DFT results

According to transition-state theory on RPBE//r2SCAN+rVV10, the reaction O-Fe(iPr-amd)* + H2S → O-Fe(SH)* + HiPr-amd (co-reactant's ligand exchange; following O-H* + Fe(iPr-amd)2 → O-Fe(iPr-amd)* + HiPr-amd; the grafted Fe is bonded to one O and one OH of the surface; iPr-amd = N,N'-diisopropylacetamidinato) on hydroxylated α-cristobalite SiO₂(101) with 4.9 single silanols per nm² (surface supercell of 1.63 nm²) (remark: r2SCAN+rVV10 missed its lab check on barriers) has a log10 of the gas-surface reaction rate in s⁻¹ per free site at a reactant gas pressure of 1 Torr and 200 °C of 1.4, a log10 of the gas-surface reaction rate in s⁻¹ per free site at a reactant gas pressure of 1 Torr and 300 °C of 1.6, a log10 of the gas-surface reaction rate in s⁻¹ per free site at a reactant gas pressure of 1 Torr and 400 °C of 1.7, a log10 of the surface reaction rate constant in s⁻¹, starting from the adsorbed state, at 100 °C of 9.8 and a log10 of the surface reaction rate constant in s⁻¹, starting from the adsorbed state, at 200 °C of 10.3.
At the r²SCAN level, La diffusing interstitially in α-quartz GeO₂ (P3₁21) (path: the lowest for long-range travel along one line, charge +3) (remark: a rival form or path lies close; depends on the cell's size; not checked against measurements) shows a lowest eigenvalue of the saddle-point elastic dipole tensor relative to the orientation-averaged ground state (positive for lattice expansion) of -9.4 eV, an intermediate principal component of the activation elastic dipole, saddle point minus orientation-averaged ground state (positive if it expands the crystal) of -1.0 eV and a largest eigenvalue of ΔP_ij = P_ij(saddle) − ⟨P_ij(ground state)⟩ averaged over orientations (positive for lattice expansion) of 7.4 eV.
At the RPBE//rev-vdW-DF2 level, the reaction Rh(EtCp)(chd)* → Rh(cyclo[C(CHCH3)CHCHCHCH])(chd)* + H* on Rh(111) precovered with 1.3 (EtCp) per nm² (1.57 nm² cell, chd: 1,3-cyclohexadiene) (remark: any barrier to entering the layer is left out) shows a transition-state level on the energy profile, with the gas-phase reactant as zero of 1.68 eV.
At the RPBE//rev-vdW-DF2 level, Br transfer from adsorbed SiBr₂CH₃ to the Si/Ti-terminated C54-TiSi₂(131) surface (unit cell with a < b < c) to give SiBrCH₃* and Br* (remark: not checked against measurements) shows an energy change of the surface reaction, each species adsorbed on its own of -0.43 eV.
At the LAK with a full core hole on r2SCAN geometries level, an O atom (neighbours Zn at 1.92 Å (which has 4 O), Zn at 1.95 Å (4 O), In at 2.09 Å (6 O); 3.96 Å from the defect) at an O vacancy (charge 0; the missing O was bonded to 2 In and 2 Zn; nearest metals In at 1.5 Å, Zn at 1.9 Å, In at 2.6 Å, Zn at 3.0 Å and Zn at 3.0 Å) in amorphous InZnO_x (In/Zn = 1/2) (1 eV line broadening, absolute energy scale set by the measured peak of ZnO) (remark: such values missed their lab check; a learned potential made the glass) shows a photon energy at which the O K-edge absorption cross section first reaches 0.25 Mb of 531.21 eV, an O K-edge XAS centroid (528–548 eV) of 538.57 eV, an O K-edge XAS peak position (1st of 3 peaks) of 532.8 eV, an energy of the 2nd of 3 peaks in the O K-edge XANES of 537.5 eV and an O K-edge XANES peak position (peak 3 of 3) of 543.8 eV.
At the PBE0-D3(BJ)//ωB97X-D3(BJ) level, the gas-phase dissociation PH(NEt2)2 → P(NEt2)2 + H (remark: not checked against measurements) shows a BDE(0 K) of 3.05 eV.
According to r2SCAN on HSE06 geometries, Cl on O's site next to F on O's site in alpha-Al2O3 (R-3c) (charge +1, spin 1/2, about C1 symmetry, nucleus: Al with 4 O at 1.77 to 2.01 Å and 1 Cl at 2.18 Å, 2.56 Å from the atom with the most spin) (remark: this charge is never the stable one; the sign means little, as η is near 1) has an e²qQ/h of ²⁷Al of -6.24 MHz.
At the PBEsol on HSE06 geometries level, the (Hᵢ + Sc_Zr) complex in m-O₂Zr (charge -1, spin 1/2, about C1 symmetry, nucleus: Sc with 7 O at 2.09 to 2.23 Å and 1 H at 2.27 Å, part of the defect, 4.18 Å from the atom with the most spin) (remark: this charge is never the stable one) shows a net spin within the atom's Voronoi cell of 0.007 electrons.
At the r2SCAN+rVV10 level, a single Cr atom adsorbed on monolayer 1T-ZrS₂ (remark: may depend on the cell and k-mesh) shows a shortest interatomic distance to S at the equilibrium adsorption site (lowest in energy) of 2.33 Å, a vertical distance above the outermost atom of the clean surface, at the minimum-energy site of 0.86 Å, a Bader charge at the preferred adsorption site of 0.99 e and an adatom spin moment magnitude (Hirshfeld) at the preferred adsorption site of 3.94 μ_B.
According to r²SCAN, a hydroxyl's O at interstitial H (charge -1; with two electrons trapped on metals) in amorphous InZnO_x (In/Zn = 2/1) (remark: such values missed their lab check; a learned potential made the glass; most sites may ionize in a larger cell; some sites aren't minima in HSE06; most sites include a lasting rearrangement of the glass; most sites are probably less stable than at charge +1) has a mean magnitude of the ¹⁷O quadrupolar coupling constant C_Q over 33 sites of 5.41 MHz, a smallest absolute ¹⁷O NQCC (C_Q) of 33 oxygen sites of 4.08 MHz, an upper end of the range of ¹⁷O C_Q magnitudes across 33 sites of 7.53 MHz, a SD (1σ) of abs(C_Q) for ¹⁷O over 33 sites of 0.80 MHz, a mean magnitude of the nuclear quadrupole coupling constant C_Q of ¹⁷O over the 6 sites bonded to 2 In of 5.56 MHz and an average absolute ¹⁷O quadrupole coupling constant C_Q for the 7 sites where O is bonded to 2 In and 1 Zn of 5.29 MHz.
According to r2SCAN ΔSCF on r2SCAN+rVV10 geometries, an O atom (bonded to Si and Ge of the surface) of reacted RuO4 (split into O2Ru (on Ge and Si), O (on Si) and O (on Ge and Si)) on OH/H-terminated Si₀.₅Ge₀.₅(100) (OH on Si and H on Ge of each dimer, alternating sides along the row) (adsorbate coverage of 0.82 per nm²) (remark: its lab check passed, but had no case like this; one random arrangement of the alloy; other products may be lower) has an O 1s binding energy (referenced to the vacuum level of the adsorbate-free surface, calibrated to one measured line) of 534.94 eV.
At the LAK with a full core hole on r2SCAN geometries level, an O atom (neighbours Ga at 1.83 Å (which has 4 O), Zn at 1.98 Å (5 O), Zn at 2.02 Å (4 O), In at 2.24 Å (6 O); 2.24 Å from the defect) at an O vacancy (charge +2; the missing O was bonded to 2 Ga and 2 Zn; nearest metals Ga at 2.1 Å, Zn at 2.2 Å, Zn at 2.3 Å, Ga at 2.4 Å and In at 3.4 Å) in amorphous InGaZnO₄ quenched at 3 K/ps (1 eV line broadening, absolute energy scale set by the measured peak of ZnO) (remark: not checked against measurements; a learned potential made the glass) shows an O K-edge absorption intensity at the top of peak 1 of 4 (as a cross section) of 0.98 Mb, a peak absorption cross section at the oxygen K edge (2nd peak out of 4) of 0.67 Mb, a σ_abs at the 3rd of 4 O K-edge peaks of 0.58 Mb and a peak absorption cross section σ_peak at the oxygen K edge (4th peak out of 4) of 0.77 Mb.